DFT results

Calculations on a (100) slab of Pt5Al (space group C2/m) (22.9 Å slab) with DFT (PBEsol) yield a density of states within about 0.2 eV of the Fermi energy of 0.818 states/eV per atom.